First-principles data

Task: estimate the r²SCAN with spin-orbit coupling result for ordered In0.2Al0.8As in #4.
Answer: ΔE_valley (VBM, r2SCAN) 0.000 meV